LiYbSn (space group P-6m2); MACE-MPA-0 (machine-learned potential); lowest optical-branch frequency at the BZ center (negative for an imaginary mode): 44.20 cm-1
Mg2SnSe4 (space group Fd-3m); MACE-MPA-0 (machine-learned potential); lowest optical-branch frequency at the BZ center (negative for an imaginary mode): 51.08 cm-1